Computed values

| formula | symmetry | case | functional | remark | result |
|---|---|---|---|---|---|
| hydroxylated bixbyite In2O3(111), with 3.4 bridging OH per nm² | - | band of the symmetric Hf-Cl stretch of Cl bonded to Hf (mixed with the antisymmetric In-O stretch of OH bonded to three In; one mode per cell) at the reacting site after the step O-H* + HfCl4 → O-HfCl3* + HCl, 1.8 nm² cell | r2SCAN+rVV10 | not checked against measurements; the product may have lower forms; less sure, as it couples to atoms that were held | out-of-plane IR intensity per cell 11 km/mol |
| tetragonal PbTiO3 | - | Nb-on-Pb substitution (Nb_Pb), using elemental reference phases for the atomic chemical potentials | hybrid DFT (HSE06) | a hybrid suits this metal reservoir poorly; not checked against measurements | E_form (EF at midgap) -2.58 eV; ground-state defect charge for EF − EV = Eg/2 3 e; formation energy (charge +3, Fermi level at VBM) -7.25 eV; formation energy (charge +2, Fermi level at VBM) -5.53 eV; formation energy (charge +1, Fermi level at VBM) -2.95 eV |
| reactant complex of the gas-phase abstraction Rh(EtCp)(CO)2 + NH2 → Rh(cyclo[C(CH2CH2)CHCHCHCH])(CO)2 + NH3 | - | 2S+1 = 2 | ωB97X-D3(BJ) | - | entropy difference ΔS vs. free reactants (298 K, 1 bar) -127.1 J/(mol K); rhodium–nitrogen interatomic distance for the additional bond joining the reactants 2.93 Å; Mayer bond order of the extra rhodium–nitrogen bond connecting the two reactant fragments 0.16; sum of Hirshfeld charges on the atoms of the first reactant 0.09 e; α minus β electron population on the first reactant's atoms 0.16 |
| clean gold (111) surface | - | ordered monolayer of the phosphonic acid C12H24F3O3P (R-PO(OH)2 → RPO3H* + ½ H2, R = 12,12,12-trifluorododecyl), grafting density 3.43 molecules/nm², 1 per simulation cell | BEEF-vdW on rev-vdW-DF2 geometries | not checked against measurements; without the herringbone reconstruction | grafting energy per molecule from the vapour onto the ungrafted surface (favourable when negative) -0.88 eV; work function Φ of the uncoated substrate 5.35 eV |
| amorphous InGaZnO4 surface with OH at an areal density of 6.9 nm⁻² | - | C atom (in C4H11O3Si; bonded to 3 H and C; one of 2 alike) of the adsorbed product of the step O-Si(OEt)3* + H2O → O-Si(OH)(OEt)2* + EtOH (earlier: Si(OEt)4 binds at O-H and loses OEt as EtOH), adsorption density 0.86 nm⁻² | r2SCAN ΔSCF on r2SCAN+rVV10 geometries | its lab check passed, but had no case like this; one small patch, and a learned potential made the glass; the surface is metastable, as it has a lower form; the product may have lower forms | C 1s BE (vs. E_vac of the adsorbate-free surface, one-point calibration to experiment) 289.15 eV |
| adsorbed CCC on θ-CuAl2(101) with mixed Al/Cu termination | - | - | rev-vdW-DF2 | this method missed its lab check; the surface itself rearranges | formation energy ΔEf with respect to gaseous CH4 and H2 5.82 eV |
| hydroxylated α-Al2O3 (0001) with terminal and bridging OH densities of 5.1 and 5.1 nm⁻² respectively | - | reaction O-H* + MgCp2 → O-Mg(C5H5)* + CpH (first ligand exchange), simulation cell of area 1.37 nm² | transition-state theory on HSE06-D3(BJ)//r2SCAN+rVV10 | r2SCAN+rVV10 missed its lab check on barriers; other bonds change too | log_10 k(100 °C) for barrier crossing by the adsorbed reactant (k in s⁻¹) 4.5; log_10 k(200 °C) for barrier crossing by the adsorbed reactant (k in s⁻¹) 6.2; log_10 k(300 °C) for barrier crossing by the adsorbed reactant (k in s⁻¹) 7.3; log_10 k(400 °C) for barrier crossing by the adsorbed reactant (k in s⁻¹) 8.0 |
| Mn impurity at the bcc-Mo Σ13(510)[001] STGB | - | one impurity atom per 0.76 nm² | DFT (r2SCAN) | not checked against measurements | segregation energy to the free surface, referenced to a substitutional solute in bulk Mo, most favourable site on either fracture surface (negative favours segregation) -1.39 eV |
| short-circuited W(110)/Pca2_1-Hf0.5Zr0.5O2(001)/W(110) heterostructure | - | 8 cation planes thick, ordered alloy, bcc W strained to fit the film, single domain, polarization counted from cubic fluorite, with Sn in place of all the outermost cations at its top interface | r2SCAN+rVV10 | not checked against measurements; an interface reacted | up-minus-down polarization difference in n-type SBH, averaged over both electrodes -0.10 eV; areal energy difference ΔE/A (polarised up minus polarised down) -0.58 J m⁻²; top-contact voltage for zero energy difference between opposite polarizations, to linear order 0.51 V |
| hydroxylated m-ZrO2(001) (7.5 bridging OH nm⁻²) | - | reaction O-Ti(OiPr)3* + H2O → O-Ti(OH)(OiPr)2* + iPrOH (co-reactant's ligand exchange; following O-H* + Ti(OiPr)4 → O-Ti(OiPr)3* + iPrOH; the grafted Ti is bonded to two O and one OH of the surface), simulation cell of area 1.07 nm² | rev-vdW-DF2//r2SCAN+rVV10 | not checked against measurements | adsorption energy E_ads of the reactant (negative = exothermic) -0.85 eV; ΔE_rxn (separated reactants → separated products) 0.30 eV; ΔE (separated reactants → adsorbed products, before desorption) -0.60 eV; desorption energy of the gas-phase product 0.90 eV |
| β-Ga2O3 | C2/m | Pd on Ga's site, on the Ga site with 6 O neighbours at a mean 2.00 Å, net spin 0 μB at charge +1 and 1 μB at charge 0 | DFT (r2SCAN) | the host also self-traps holes; such energies were too low in their lab check | vertical emission energy for recombination of a valence band hole with the defect in charge state 0 0.70 eV; vertical absorption energy for exciting a valence band electron to the defect at charge +1 2.85 eV |
| bare Pd(111) surface | - | surface Pd atom (bonded to 9 Pd, and to C and Ru of the adsorbate; 0.1 Å above the adsorbate-free surface's top heavy atom) beside intact adsorbed Ru(EtCp)2, adsorption density 0.95 nm⁻² | r2SCAN+rVV10 | partly dissociated, with a bond stretched by over 18% | shortest Pd–Pd bond 2.74 Å; largest bond length d(Pd–Pd) 2.84 Å; distance from surface Pd to the bonded C atom of the adsorbate 2.42 Å; distance from surface Pd to the bonded Ru atom of the adsorbate 2.97 Å |
| O/W(110) at a coverage of 4.7 atoms/nm² | - | recoil ejection of W from the surface, kick along the outward normal to W, 10 W-W and 2 W-O bonds to the surface, 1.15 Å below the highest atom, 0.85 nm² cell at 0 K, one trajectory at 12.58 eV recoil | r2SCAN molecular dynamics | - | PE gain (t = 152.23 fs) 10.46 eV; PE gain (t = 206.23 fs) 10.17 eV; PE gain (t = 272.23 fs) 10.82 eV |
| reaction [Pd(C2H8N2)(H2O)2]²⁺ + C2H8N2 ⇌ [Pd(C2H8N2)2]²⁺ + 2 H2O in aqueous solution | - | ligand, in any protonation state: ethylenediamine | r2SCAN-D4/SMD//B3LYP-D4 with 12 explicit outer waters | the same calculation in ωB97M-V/SMD missed its lab check; the method's mean absolute error on like measurements is 2.9 log units; a structure keeps a stray imaginary mode | binding constant expressed as log10 K at 25 °C 17.9 |
| N DB with two Al back bonds and one Ga back bond near the SiO2/Al0.25Ga0.75N interfaces on the polar faces | - | 0.8 Å into the Al0.25Ga0.75N from interface 2, the N face, (000-1), of Al0.25Ga0.75N against SiO2, total charge 0, reaction: N-H → bare N + H on a nearby anion | hybrid DFT (HSE06) | one path at one site in one model; the end is hardly a minimum; not checked against measurements | barrier height for the reverse reaction 0.01 eV; ΔE_rxn 1.11 eV |
| β-Si3N4(0001) with Cl and NH coverages of 6.0 and 6.0 nm⁻² | - | etch step (*N)2(*NH)SiCl + HF(g) + HF(g) → (*N)(*NH)SiClF + *NH + HF(g) (HF breaking the Si-N back bond (to *N), with a second HF as the proton's relay), in-plane cell area of 1.50 nm² | HSE06-D3(BJ)//r2SCAN+rVV10 | r2SCAN+rVV10 missed its lab check on barriers; a higher saddle may lie on the way; the saddle covers only a later part of the step | activation energy Ea with respect to the adsorbed reactant state 2.26 eV; transition-state energy relative to the separated reactants 1.74 eV |
| Ge(111), with one H on each top Ge atom | - | etch step (*Ge)SiHCl2 → *GeH + SiCl2(g) (SiCl2 leaving), 1.25 nm² cell | HSE06-D3(BJ)//r2SCAN+rVV10 with a CCSD(T) cluster correction | r2SCAN+rVV10 missed its lab check on barriers | ΔE‡ 2.32 eV; maximum energy increase from any state to any later state along the reaction path, counting desorption 2.32 eV |
| amorphous indium gallium zinc oxide with an atomic ratio of In:Ga:Zn = 3:1:1 | - | O atom (bonded to 2 In and 1 Zn; 3.66 Å from the defect) at an O vacancy with one H 3.9 Å away (charge +1; as H on metal; the missing O was bonded to 1 In and 3 Zn; the metals nearest to the vacant site are Zn at 2.0 Å, Zn at 2.1 Å, Zn at 2.4 Å, In at 2.5 Å and In at 3.0 Å) | HSE06 on r2SCAN geometries | such values missed their lab check; a learned potential made the glass | C_Q(¹⁷O) 4.94 MHz |
| aqueous conversion of [Co(C2O4)2(H2O)2]⁻ (octahedral, singlet, ligand bound by 4 carboxyl O) to [Co(C2O4)2(H2O)2]⁻ (octahedral, quintet, ligand bound by 4 carboxyl O) | - | ligand, in any protonation state: oxalate | PBE0-D3(BJ)/SMD//B3LYP-D4 with no outer waters | not checked against measurements | standard Gibbs energy change at 25 °C 21.4 kJ mol⁻¹ |
| oxygen vacancy (V_O) close to the interface between amorphous HfO2 and amorphous In2O3 | - | distance to interface 1 = 0.6 Å, in a-In2O3, nearest neighbors 1 × Hf, 2 × In | HISS | one site in one model; the glass itself may hold the carrier; a lower state of another sort isn't counted; a lower structure may be missing; the same calculation in HSE06 missed its lab check | +2/0 trap level above the valence band edge of amorphous In2O3 2.96 eV |
| inward diffusion of P at the TiN(100) surface | - | 1.4 P atoms/nm², from its most stable site on the surface to that 2.15 to 4.3 Å deep | BEEF-vdW + harmonic transition-state theory on rescaled rev-vdW-DF2 geometries and vibrations | not checked against measurements; the saddle leads to a state with a displaced host atom | log₁₀(k/s⁻¹) at 200 °C -82.7; log₁₀(k/s⁻¹) at 300 °C -66.2; log₁₀(k/s⁻¹) at 400 °C -54.6 |
| α-cristobalite SiO2(101) with a single-silanol density of 4.9 nm⁻² | - | band of the O-H stretch of OH bonded to Hf (one mode per cell) at the reacting site after the step Hf-O-H* + ZnEt2 → Hf-O-ZnEt* + C2H6 (earlier: HfCl4 binds at O-H and loses Cl as HCl, then H2O replaces the grafted group's Cl with OH, releasing HCl (three times)), simulation cell of 1.6 nm² | rev-vdW-DF2 | the product may have lower forms | average bond length for the stretching mode 0.969 Å |
| HfZrO4 | Pc | vacancy–Si defect pair (V_O–Si_Hf), at an O site coordinated by 2 Hf and 1 Zr (mean distance 2.11 Å), magnetic moment 0 μB in charge state 0 and 1 μB in charge state -1, metastable configuration in charge state -1 | DD-r2SCAN + one-dimensional multiphonon theory with HSE06 coupling | it has rearranged away from the named sites; such values missed their lab check badly, and real capture can be far faster | direct multiphonon electron capture cross-section at 300 K, charge state 0 1.1e-14 cm² |
| CCHCHCHCC* → CCCHCHCC* + H* on Rh(100) | - | - | r2SCAN+rVV10//rev-vdW-DF2 | the same calculation in rev-vdW-DF2 missed its lab check | forward activation barrier from the adsorbed reactant 0.38 eV |
| reaction Al(N(CH3)2)I2* → AlI2* + N(CH3)2* on Al/Cu-terminated η2-CuAl(001) (axes b < c < a) | - | - | rev-vdW-DF2 | this method puts whole depositions too far uphill | energy change of the surface reaction, each species adsorbed on its own 0.45 eV |
| amorphous Al2O3 on amorphous InGa3Zn2O8 | - | O atom (bonded to 1 O at 1.47 Å, 1 Al at 1.86 Å and 1 Ga at 1.97 Å; bonded to the added O; 0.8 Å into the amorphous InGa3Zn2O8 from the interface) at interstitial O (charge 0; 0.9 Å into the amorphous InGa3Zn2O8 from the interface) in a stack | HSE06 ΔSCF | atoms' shifts narrowly missed their lab check; one small model of the interface | O 1s BE shift vs. the same atom without the defect 2.50 eV |
| Co(iPr-amd)2 adsorbed on Co/Si-terminated CoSi(100) precovered with 14.1 Si per nm² | - | 1.56 nm² cell, iPr-amd: N,N'-diisopropylacetamidinate | RPBE//rev-vdW-DF2 | the same calculation in rev-vdW-DF2 missed its lab check on clean surfaces; close to its periodic image, so may depend on the cell's size; the clean surface was searched harder than the layer; may be bound too weakly, as this method favours another spin; it binds differently on the clean surface | change in E_ads with respect to the pristine surface (positive = less strongly bound) 0.84 eV |
| the reaction CCCH2CH2CHO* → CCCH2CH2CO* + H* on Ir(100) | - | - | harmonic transition-state theory on r2SCAN+rVV10//rev-vdW-DF2 | the same calculation in rev-vdW-DF2 missed its lab check on barriers | base-10 logarithm of the forward reaction rate constant in s⁻¹ at 200 °C 13.0; base-10 logarithm of the forward reaction rate constant in s⁻¹ at 300 °C 13.1; base-10 logarithm of the forward reaction rate constant in s⁻¹ at 400 °C 13.1; log10(k_rev/s⁻¹) at 300 °C, per site at unit coverages 5.1 |
| amorphous Ga-Zn mixed oxide with a molar Ga-to-Zn ratio of 2:1 | - | O atom (bonded to 2 Ga and 1 Zn at 1.82 to 1.98 Å) (the lower in coupling of 2 such), no defects, quench #8 | LAK on r2SCAN geometries | such values missed their lab check; a learned potential made the glass | C_Q(¹⁷O) 4.90 MHz |
| an O vacancy with added 2 H near the interface of amorphous La2O3 on amorphous SiO2 | - | 0.5 Å into the amorphous La2O3 from interface 1 | DFT (r2SCAN) | one site in one model; a nearby site is lower; a lower state of another sort isn't counted; includes a wider rearrangement of the stack; a lower structure may be missing; the passivant doesn't stay bonded at the defect; an unsure charge correction; not checked against measurements | dissociation energy into 2 separate interstitial H atoms 3.5 Å into amorphous SiO2 (positive if bound), Fermi level at the valence band maximum of amorphous La2O3 1.16 eV |
| gas-phase silylation reaction AlCl3 + Si2Cl6 → Al(SiCl3)Cl2 + SiCl4 | - | - | ωB97X-D3(BJ) | - | R_Al–Cl (reacting bond in reactant 1) 2.07 Å; MBO(Al–Cl) for the reacting bond in the first reactant 1.27; Al Hirshfeld charge (first reactant) 0.54 e; length of the Si-Si bond of the second reactant that undergoes reaction 2.31 Å; Mayer bond order of the reacting Si–Si bond in the second reactant 0.90; Hirshfeld partial charge on Si at the reaction site of the second reactant 0.24 e |
| amorphous indium gallium zinc oxide with an atomic ratio of In:Ga:Zn = 10:1:1 | - | O atom (bonded to 3 In; 2.75 Å from the defect) at interstitial H (charge -1; as a hydroxyl; nearest metals In at 2.7 Å, In at 2.8 Å, Zn at 2.9 Å, In at 3.2 Å and In at 3.3 Å) | DFT (r2SCAN) | not checked against measurements; a learned potential made the glass; it may ionize in a larger cell; metals trap two of the electrons, and in HSE06 such forms are almost never as stable as charge +1; without the cell's charged background, about 0.2 eV higher per unit of positive charge; with the core hole its sign may differ | O 1s BE shift (initial state only) vs. mean O BE of the defect-free film -0.36 eV; initial-state O 1s core-level shift (CLS) from the same atom's binding energy in the pristine structure 0.04 eV |